SevenNet-0 (machine-learned potential) gives MgMnMo2O8 in P2 (1 + 1 superlattice) a B_0 of 116 GPa.